Calculated properties

compound; case; theory; remark; result
freestanding HfO2 membrane with (101) faces and 7 cation layers, derived from the monoclinic P21/c polymorph; uncovered surfaces; one-shot HSE06 on r2SCAN+rVV10 orbitals and geometries; not checked against measurements; "surface formation energy (mean of both faces) 1.70 J/m²; total energy relative to the bulk m-phase (P21/c) 620.4 meV per cation"
a free-standing (101) film of 5 cation layers cut from tetragonal (P42/nmc) ZrO2; indexed on a 3.6 × 3.6 × 5.2 Å cell, with 5 H2O taken up on each face per 45 Å² cell; r2SCAN+rVV10; this method missed its lab check; "surface formation energy (mean of both faces, relative to the crystal and free H2O at 0 K) -0.56 J/m²; energy of adsorption on the initially bare film, per H2O (negative when energetically favoured) -1.148 eV"
freestanding Hf0.5Zr0.5O2 membrane with (100) faces and 6 cation layers, derived from the monoclinic P21/c polymorph; alternating Hf/Zr layers, 1 substitution(s) of 2 F for one O per 27 Å² cell on each side; PBEsol on r2SCAN+rVV10 geometries; not checked against measurements; "surface formation energy (mean of both faces, relative to the crystal and free HF and H2O at 0 K) 0.39 J/m²; E_rel w.r.t. bulk monoclinic P21/c, HF(g) and H2O(g) at 0 K 110.6 meV per cation; formation energy of the F-substituted slab from the clean slab and HF with loss of H2O, per O replaced by 2 F (negative if favourable) -2.242 eV; unsigned vacuum potential jump ΔV_vac between opposite faces 0.10 eV"